Relaxed structures from a DFT study of a free-standing 1.12 nm thick (101) film of CuAl2 (I4/mcm); 18 atomic layers, both faces Al-terminated and cut 0.34 Å above the next Cu layer, with 4.3 Cl atoms/nm² adsorbed in an ordered layer on the top face

They can include metastable forms, forms that only their symmetry keeps from distorting, and reference structures, such as a clean host or a free molecule. Many lattices were held, and may come from another functional.

A film (12 Al, 1 Cl and 6 Cu atoms), relaxed in PBEsol:
19
Lattice="4.8699 0 0 1.1798 4.7248 0 0 0 25" pbc="T T F"
Al 4.212 1.772 7.479
Cu 1.762 1.398 7.741
Al 1.763 3.908 8.086
Al 4.251 4.534 9.261
Cu 3.015 2.348 9.67
Al 0.594 1.697 9.984
Al 1.798 3.98 11.154
Cu 4.231 3.288 11.529
Al 2.981 1.075 11.834
Al 0.633 1.651 13.019
Cu 5.44 4.18 13.384
Al 2.996 3.506 13.719
Al 2.97 1.095 14.817
Cu 0.577 0.379 15.249
Al 5.432 2.87 15.584
Al 3.074 3.421 16.674
Cu 1.833 1.294 17.139
Al 4.107 0.564 17.294
Cl 0.476 0.787 19.107

A film (12 Al, 1 Cl and 6 Cu atoms), relaxed in PBEsol:
19
Lattice="4.8699 0 0 1.1798 4.7248 0 0 0 25" pbc="T T F"
Al 4.218 1.887 7.564
Cu 1.751 1.515 7.828
Al 1.739 4.023 8.154
Al 4.235 4.654 9.334
Cu 3.002 2.469 9.74
Al 0.589 1.81 10.079
Al 1.777 4.108 11.246
Cu 4.208 3.407 11.598
Al 2.958 1.201 11.926
Al 0.612 1.786 13.13
Cu 5.41 4.323 13.45
Al 2.963 3.606 13.796
Al 2.968 1.166 14.99
Cu 0.543 0.519 15.354
Al 5.376 3.071 15.666
Al 3.004 3.622 16.698
Cu 1.777 1.509 17.212
Al 4.233 1.284 17.458
Cl 3.097 0.545 19.217

A film (12 Al, 1 Cl and 6 Cu atoms), relaxed in PBEsol:
19
Lattice="4.8699 0 0 1.1798 4.7248 0 0 0 25" pbc="T T F"
Al 4.261 1.783 7.522
Cu 1.814 1.427 7.788
Al 1.818 3.935 8.132
Al 4.305 4.564 9.307
Cu 3.069 2.379 9.715
Al 0.649 1.733 10.027
Al 1.852 4.017 11.2
Cu 4.286 3.324 11.572
Al 3.034 1.113 11.878
Al 0.686 1.7 13.069
Cu 5.497 4.224 13.427
Al 3.049 3.557 13.762
Al 3.02 1.136 14.845
Cu 0.628 0.446 15.296
Al 5.487 2.955 15.64
Al 3.131 3.527 16.708
Cu 1.897 1.384 17.176
Al 4.203 0.855 17.343
Cl 0.568 0.87 19.17

A film (12 Al, 1 Cl and 6 Cu atoms), relaxed in PBEsol:
19
Lattice="4.8699 0 0 1.1798 4.7248 0 0 0 25" pbc="T T F"
Al 4.208 1.798 7.559
Cu 1.759 1.437 7.821
Al 1.762 3.945 8.165
Al 4.25 4.574 9.341
Cu 3.012 2.39 9.748
Al 0.592 1.743 10.064
Al 1.793 4.026 11.231
Cu 4.225 3.337 11.607
Al 2.974 1.124 11.911
Al 0.623 1.709 13.099
Cu 5.434 4.235 13.458
Al 2.987 3.567 13.795
Al 2.957 1.152 14.881
Cu 0.565 0.448 15.324
Al 5.419 2.949 15.665
Al 3.065 3.509 16.747
Cu 1.822 1.377 17.21
Al 4.111 0.731 17.37
Cl 0.476 0.881 19.192

A film (12 Al, 1 Cl and 6 Cu atoms), relaxed in PBEsol:
19
Lattice="4.8699 0 0 1.1798 4.7248 0 0 0 25" pbc="T T F"
Al 4.265 1.688 7.505
Cu 1.8 1.41 7.781
Al 1.799 3.921 8.114
Al 4.292 4.56 9.288
Cu 3.062 2.372 9.665
Al 0.644 1.705 10.028
Al 1.832 4.01 11.185
Cu 4.272 3.338 11.514
Al 3.007 1.126 11.871
Al 0.651 1.739 13.056
Cu 5.465 4.248 13.411
Al 3.02 3.566 13.717
Al 3.044 1.158 14.876
Cu 0.619 0.486 15.268
Al 5.391 3.062 15.627
Cu 1.891 1.513 17.034
Al 3.082 3.779 17.027
Al 4.301 1.358 17.517
Cl 4.038 3.04 19.179

A film (12 Al, 1 Cl and 6 Cu atoms), relaxed in r2SCAN:
19
Lattice="4.8699 0 0 1.1798 4.7248 0 0 0 25" pbc="T T F"
Al 4.29 1.579 7.535
Cu 1.85 1.358 7.803
Al 1.859 3.858 8.197
Al 4.328 4.498 9.351
Cu 3.124 2.304 9.729
Al 0.697 1.667 10.031
Al 1.908 3.941 11.219
Cu 4.338 3.241 11.59
Al 3.088 1.035 11.902
Al 0.735 1.613 13.09
Cu 5.549 4.138 13.438
Al 3.094 3.463 13.777
Al 3.067 1.024 14.88
Cu 0.656 0.369 15.324
Al 5.551 2.879 15.626
Al 3.178 3.479 16.666
Cu 1.969 1.311 17.177
Al 4.305 1.063 17.378
Cl 0.59 0.928 19.227
